Calculated properties

[optB88-vdW//rev-vdW-DF2] surface reaction CHCHCHCHC_ads → CCHCHCHC_ads + H_ads on single-crystal Ir(111) (remark: not checked against measurements): reaction energy (each species adsorbed separately) = -0.20 eV
[RPBE//rev-vdW-DF2] surface reaction MoO2I2_ads → MoOI2_ads + O_ads on single-crystal Mo(321) (remark: this method puts whole depositions too far uphill; a bond is so stretched that an adsorbate may be little more than its pieces): reaction energy (each species adsorbed separately) = -0.84 eV
[r²SCAN+rVV10] clean Cu(110) slab, etch step Cl2(g) → 2 Cl (each on 2 Cu) (Cl2 breaking its Cl-Cl bond), 1.08 nm² cell (remark: not checked against measurements): reaction energy (from the separated reactants to the product) = -5.13 eV
[RPBE//rev-vdW-DF2] the reaction BCl3* → BCl2* + Cl* on W(110) (remark: not checked against measurements): reaction energy (each species adsorbed separately) = -0.81 eV
[r²SCAN+rVV10//rev-vdW-DF2] reaction RhF* → Rh* + F* on Rh(111) precovered with 9.9 AlF per nm², 1.01 nm² cell (remark: this method puts whole depositions too far uphill; the layer rearranges into a higher form than its reference, and a lower one may exist; an adsorbed state may be short-lived; the slab's lower magnetic state isn't used): reaction energy (each species adsorbed separately) = 1.13 eV
[RPBE//rev-vdW-DF2] dissociation of adsorbed cyclo[C(CHCH3)CCHCHCH] into cyclo[C(CHCH2)CCHCHCH]* and H* on Ru(10-15) (remark: not checked against measurements): reaction energy (each species adsorbed separately) = -0.53 eV
[HSE06-D3(BJ)//r²SCAN+rVV10] Si(001)-(2×1)-H surface in which the nearest equivalent top-layer site not bonded to the reaction site holds one Ga atom, reaction H* + H* → H2(g) (recombinative desorption) at the two atoms of one dimer (Si-H and Si-H), no H on Ga, 2.36 nm² cell (remark: not checked against measurements): reaction energy (to the separated products) = 2.15 eV, reaction energy (to the adsorbed products, before desorption) = 2.08 eV, desorption energy of the gaseous product = 0.08 eV
[r²SCAN+rVV10//rev-vdW-DF2] the reaction SiClN(CH3)2* → N(CH3)2* + SiCl* on Si-terminated tetragonal WSi2(112) (remark: not checked against measurements): reaction energy (each species adsorbed separately) = 0.01 eV
[ωB97M-V//r²SCAN+rVV10] methylated amorphous SiO2 with 2.8 × 10¹⁴ Si-CH3/cm² and 1.4 × 10¹⁴ OH/cm² (SiOCH model), reaction [CH3O3S]* + Ru(EtCp)2 → EtCp* + [CH3O3S]Ru(EtCp) (Ru(EtCp)2 = bis(ethylcyclopentadienyl)ruthenium) at a full inhibitor layer of methanesulfonic acid (bound by MeSO3H + OH* → CH3SO3* + H2O; 0.7 per nm²), 1.45 nm² cell (remark: not checked against measurements; one patch of a glass that a learned potential made; the slab may have a lower form): reaction energy (from the separated reactants to the adsorbed products) = 2.13 eV, reaction energy (from the separated reactants to the separated products) = 2.59 eV
[optB88-vdW//rev-vdW-DF2] reaction TiHCpCl2* + H* → TiCpCl2* + H2* on Al-terminated Al3Ti(110) (remark: this method puts whole depositions too far uphill): reaction energy (each species adsorbed separately) = 0.32 eV
[r²SCAN+rVV10//rev-vdW-DF2] dissociation of SiH3N(CH3)2* into SiH2N(CH3)2* and H* on Si-terminated hexagonal MoSi2(10-11) (remark: not checked against measurements; the surface itself rearranges): reaction energy (each species adsorbed separately) = -1.55 eV
[rev-vdW-DF2] loss of one I from SiI2OC(CH3)(CHC(CH3)(O))* to form SiIOC(CH3)(CHC(CH3)(O))* and I* on mixed Co/Si-terminated CoSi(100) (remark: not checked against measurements; an adsorbate has partly split; close to its periodic image, so may depend on the cell's size): reaction energy (each species adsorbed separately) = -0.40 eV
[rev-vdW-DF2] reaction AlH2(EtCp)* → AlH2* + (EtCp)* on Al/Ir-terminated IrAl(110) (remark: this method puts whole depositions too far uphill; a bond is so stretched that an adsorbate may be little more than its pieces; a pose with a barely broken bond is lower): reaction energy (each species adsorbed separately) = -0.64 eV
[rev-vdW-DF2//r²SCAN+rVV10] β-Si3N4(0001) with 6.0 OH and 6.0 NH per nm², reaction O-H* + HfCl4 → O-HfCl3* + HCl at a full inhibitor layer of (dimethylamino)trimethylsilane (bound by SiMe3(NMe2) + H* → SiC3H9* + C2H7N; 2.0 per nm²), 1.50 nm² cell (remark: not checked against measurements; the slab has a lower form): reaction energy (from the separated reactants to the separated products) = 0.73 eV
[optB88-vdW//rev-vdW-DF2] surface reaction CNH2_ads → NH2_ads + C_ads at the Si-terminated (10-12) surface of TaSi2 (remark: not checked against measurements; the surface itself rearranges): reaction energy (each species adsorbed separately) = -0.54 eV
[rev-vdW-DF2//r²SCAN+rVV10] pristine (100) surface of TiN, reaction MoO2Br2 → MoO2Br* + Br*, 1.16 nm² cell (remark: not checked against measurements): reaction energy (from the separated reactants to the adsorbed products) = -3.59 eV